DFT results

According to PBEsol on HSE06 geometries, the V$_{Ga}$ defect in IGZO in P2/m, #10 (Ga and Zn ordered in rows, charge -2, spin 1/2, about Cs symmetry, nucleus: Zn with 4 O at 1.95 to 2.01 Å, 1.97 Å from the atom with the most spin, mean of 2 alike) (remark: this charge is never the stable one; a lower, rearranged state exists; the state is in doubt) has a Voronoi atomic spin population ρ of 0.017 electrons. At the r2SCAN+rVV10 level, a free-standing ZrO$_2$ slab (parent phase: polar orthorhombic Pca21, orientation: (111), cation layers: 5) (polar direction c, strained -1.5% along both in-plane directions, compensating ions added per 44 Å² cell: 1 OH⁻ on the positive side, 1 H⁺ on the negative side) (remark: not checked against measurements; sensitive to the arrangement of H; the k-mesh can miss a band edge) shows an IE (positive polar face) of 6.56 eV, an ionisation energy at the polarisation's negative face of 6.34 eV, an EA of the positively polarized surface of 2.33 eV, an E$_{vac}$ − E$_{CBM}$ at the negative polar face of 2.11 eV and a theoretical band-gap energy (counting any surface states) of 4.23 eV. According to ωB97M-V//r2SCAN+rVV10, the reaction [C4H9S]* + HfCp2Cl2 → Cl* + [C4H9S]Hf(C5H5)2Cl (HfCp2Cl2 = dichlorobis(cyclopentadienyl)hafnium) at a full inhibitor layer of butanethiol (bound by BuSH + OH* → C4H9S* + H2O; 3.3 per nm²), less one molecule per cell, on amorphous HfO2 with 6.7 OH per nm² (1.19 nm² cell) (remark: not checked against measurements; one patch of a glass that a learned potential made) has a ΔE$_{rxn}$ (separated reactants → separated products) of 0.67 eV. According to detailed balance with unit sticking on r2SCAN+rVV10//rev-vdW-DF2, SiCl$_3$CH$_3$(ads) on Ni(111) (remark: the same calculation in rev-vdW-DF2 missed its lab check on binding energies) has a log10 of the thermal desorption rate constant k$_{des}$ in s⁻¹ at 200 °C of 10.0, a log10 of the thermal desorption rate constant k$_{des}$ in s⁻¹ at 300 °C of 10.9 and a log10 of the thermal desorption rate constant k$_{des}$ in s⁻¹ at 400 °C of 11.6. At the TASK on r2SCAN+rVV10 geometries level, a P4mm BaTiO$_3$(001) slab between two RuO$_2$-terminated SrRuO$_3$(001) electrodes held at the same potential (thickness 17 cation planes, terminated by BaO, SrRuO$_3$ in the cubic perovskite structure strained to match the ferroelectric, abrupt junctions, single-domain state) (remark: the same calculation in HSE06 missed its lab check; sensitive to spin) shows an electron barrier Φ$_e$ at the interface with negative bound polarization charge of 1.28 eV, an electron injection barrier at the electrode to which the polarization points of 0.44 eV, a hole Schottky barrier height with polarization pointing away from the interface of 1.32 eV and a hole barrier height for polarization directed toward the interface of 2.16 eV. According to r2SCAN+rVV10, the reaction Si-N + H2O → Si-OH + H-N of one molecule with one Si-N bond in Si$_2$N$_2$O glass (in the product state for one representative 1.75 Å Si–N bond, attacked Si initially coordinated by 4 N, leaving N by 3 Si at 109° and 121° to that bond) (remark: a learned potential made the glass; the attacked bond doesn't fully break) has a separation between the Si under attack and the departing N of 1.99 Å, a Si–O distance (attacked atom to the molecule's O) of 1.64 Å, an O(molecule)–H(transferred) distance of 3.25 Å and a distance of the transferred hydrogen atom from the leaving nitrogen atom of 1.03 Å. According to r2SCAN ΔSCF on r2SCAN+rVV10 geometries, a C atom (in C2H5S; bonded to 3 H and C) of the adsorbed product of the step EtSH → SEt* + H* (EtSH dissociates at a bond to H) on bare Cu(111) (coverage 1.14 per nm²) (remark: not checked against measurements; the product may have lower forms) has a core-level C 1s binding-energy shift (relative to C bonded to 3 H and C in gaseous EtSH, after adding the adsorbate-free surface's work function) of -1.46 eV, an initial-state part of the C 1s shift (relative to C bonded to 3 H and C in gaseous EtSH, after adding the adsorbate-free surface's work function) of 0.60 eV and a final-state (screening) part of the C 1s shift (relative to C bonded to 3 H and C in gaseous EtSH, after adding the adsorbate-free surface's work function) of -2.06 eV. At the harmonic transition-state theory on rev-vdW-DF2 level, the reaction CH3C(CH)O* + O* → CH3C(C)O* + OH* on Ru(10-15) (remark: this method missed its lab check on barriers) shows a log10 of the forward rate coefficient in s⁻¹ per surface site at 200 °C, for unit coverages of the reactants of 1.4, a log10 of the forward rate coefficient in s⁻¹ per surface site at 300 °C, for unit coverages of the reactants of 3.5, a log10 of the forward rate coefficient in s⁻¹ per surface site at 400 °C, for unit coverages of the reactants of 5.0 and a log10 of the site-normalized backward rate constant in s⁻¹ at unit coverages, 300 °C of -0.7. At the r2SCAN level, interstitial H in HfSiO4 in I41/amd (charge +1, C1 symmetry, atom: the defect's H, with 1 O and 1 Hf as neighbours) shows an O-H-Hf angle of 64 °, a H···O distance to the nearest acceptor that the O–H bond points toward of 1.89 Å, a D···A distance (O–H···O, nearest acceptor faced by the bond) of 2.86 Å and an O-H···O angle to the nearest acceptor that the O-H bond points toward of 166 °. At the harmonic transition-state theory on RPBE//rev-vdW-DF2 level, the dissociation step *CHCC → *CH + *C2 on the (0001) facet of Co shows a log10 k$_{fwd}$ (s⁻¹) at 200 °C of 1.3, a log10 k$_{fwd}$ (s⁻¹) at 300 °C of 3.3, a log10 k$_{fwd}$ (s⁻¹) at 400 °C of 4.7 and a log10 of the site-normalized backward rate constant in s⁻¹ at unit coverages, 300 °C of 4.7. At the HSE06 level, Zn on Si's site in diamond cubic Si in Fd-3m (charge 0, spin 1, about C3v symmetry, nucleus: Si with 4 Si at 2.34 to 2.36 Å, 3.81 Å from the atom with the most spin, mean of 3 alike) (remark: the ground state is unsure; sensitive to the k-mesh) shows a Voronoi atomic spin population ρ of 0.016 electrons, an integrated s spin density inside the atomic PAW sphere of 0.001 electrons and an atomic p spin population ρ$_p$ (PAW sphere) of 0.008 electrons. According to RPBE, the O$_{N}$-V$_{N}$ complex in rocksalt titanium nitride in Fm$\bar{3}$m, #225 (at the lowest point of the migration energy curve) (remark: a rival form or path lies close; not checked against measurements) has a defect relaxation volume of 0.8 Å^3.